Computed values

orthorhombic FeCo6Al5 [Cmmm, no. 65], neutral Al vacancy, 4i site at (0, 0.33, 0), Al-rich conditions
functional: r²SCAN
remark: ends as Co on Al's site beside a vacancy of Co
E_form: 2.68 eV

HoFeC2 [Amm2], neutral Ho vacancy, Ho-rich
functional: r²SCAN
E_form: 4.57 eV

L12 CrPt3 [Pm-3m], neutral Pt vacancy, Pt-rich
functional: r²SCAN
E_form: 1.45 eV

double perovskite Ca2CrSbO6, neutral Sb vacancy, antimony-rich environment
functional: r2SCAN+U
E_form: 7.82 eV

vysotskite (PdS) [P42/m], neutral S vacancy, S-rich
functional: r²SCAN
E_form: 2.76 eV

hexagonal YRh3B2 [P6/mmm, no. 191], neutral B vacancy, boron-rich environment
functional: r²SCAN
E_form: 0.76 eV

Hg4CdTe5 [P3m1], neutral Cd vacancy, site 1b at 1/3 2/3 0.1, Cd-rich
functional: r2SCAN+rVV10
E_form: 2.31 eV

BeSnP2 [I-42d], neutral Sn vacancy, Sn-rich
functional: r²SCAN
remark: ends as P on Sn's site beside a vacancy of P
E_form: 2.27 eV

orthorhombic YPtGe2 [Immm, no. 71], neutral Ge vacancy, Wyckoff position 8l (0, 0.35, 0.2), in the Ge-rich limit
functional: r²SCAN
E_form: 1.03 eV

Hg2CdS3 [Cc], neutral Cd vacancy, Cd-rich
functional: r2SCAN+rVV10
E_form: 3.29 eV

rhombohedral Ba2Ta15O32 [R-3, no. 148], neutral Ta vacancy, Wyckoff position 18f (0.02, 0.21, 0.53), in the Ta-rich limit
functional: r²SCAN
E_form: 2.34 eV

orthorhombic Ba4CaCu2O6(CO3) [Amm2, no. 38], neutral O vacancy, Wyckoff position 2a at (0, 0, 0.53), O-rich limit
functional: r²SCAN
remark: Its Cu is formally divalent, but has no moment here. Opposed spins weren't tried, and may lie lower and have a far wider gap, so this state and its values may be false
E_form: 3.00 eV

orthorhombic Ba4GaSbO8 [Cmmm, no. 65], neutral Ba vacancy, Wyckoff position 4j (0, 0.14, 0.5), Ba-rich limit
functional: r²SCAN
E_form: 8.72 eV

orthorhombic BaZn5 [Cmcm, no. 63], neutral Zn vacancy, 8g (0.19, 0.77, 0.25), zinc-rich growth
functional: r²SCAN
E_form: 1.06 eV

YMn3Al4O12 [Im-3], neutral O vacancy, O-rich
functional: r2SCAN+U
E_form: 5.12 eV

ScNb2O6 [P21/c], neutral O vacancy, site 4e at 0.44 0.2 0.64, O-rich
functional: r²SCAN
E_form: 5.47 eV

monoclinic SrP2 [P2_1/c, no. 14], neutral P vacancy, Wyckoff 4e, x = 0.29, y = 0.63, z = 0.93, phosphorus-rich growth conditions
functional: r²SCAN
E_form: 1.38 eV

rhombohedral NaSmTe2 [R-3m, no. 166], neutral Na vacancy, sodium-rich environment
functional: r2SCAN+rVV10
E_form: 2.88 eV

tetragonal Ta3B2 [P4/mbm, no. 127], neutral Ta vacancy, Wyckoff position 2a at (0, 0, 0), Ta-rich limit
functional: r²SCAN
E_form: 3.57 eV

hexagonal Y3Ni13B2 [P6/mmm, no. 191], neutral B vacancy, boron-rich environment
functional: r²SCAN
E_form: 1.52 eV

tetragonal Sr4PdTl3 [P4/mmm, no. 123], neutral Tl vacancy, Wyckoff site 2h, x = 0.5, y = 0.5, z = 0.24, thallium-rich growth
functional: r²SCAN
E_form: 0.94 eV